First-principles data

| Crystal | Case | Method | Remark | Substrate deformation energy E_def,sub [eV] | Adsorbate strain energy (distortion/interaction analysis) [eV] | Interaction energy of the deformed adsorbate and surface [eV] | Nonlocal correlation contribution to the adsorption energy (dispersion) [eV] |
|---|---|---|---|---|---|---|---|
| trisilylamine adsorbed on bare MgO(100) | coverage 0.71 × 10¹⁴ cm⁻², molecular state | r²SCAN+rVV10 | at best metastable, as a reacted form is lower in r2SCAN+rVV10 | 0.53 | 2.95 | -4.74 | -0.47 |
| Al(CH3)3 on a clean W(110) slab | coverage 0.88 × 10¹⁴ cm⁻², molecular state | r²SCAN+rVV10 | at best metastable, as a reacted form is lower in r2SCAN+rVV10 | 0.23 | 0.60 | -3.08 | -0.59 |